Simulation summary

According to PBEsol, Cs4RbAgO2Te (P4/mmm) has an elastic stiffness constant C44 of 5.70 GPa, a highest Gamma-point phonon wavenumber of the calculated cell of 515.5 cm-1, an energy relative to the composition-weighted average of Cs5AgO2Te and Rb5AgO2Te in their P4/mmm forms of 7.052 meV per atom, a ν (Hill average) of 0.324, an aggregate compressional wave velocity V_P of 2.610 km s⁻¹ and a transverse acoustic velocity v_T in polycrystalline form of 1.331 km s⁻¹. At the rigid-ion Morse (force field) level, MgZnO2 (P4/nmm) (-2% biaxial strain in the (001) plane) shows an energy relative to the unstrained structure of 8.584 meV per atom and an average in-plane stress (tensile positive) of -7.809 GPa.